Calculated properties

trigonal ZrRuN2 (P-3m1, #164) | optB86b-vdW | density of states within about 0.2 eV of the Fermi level 0.702 states/eV per atom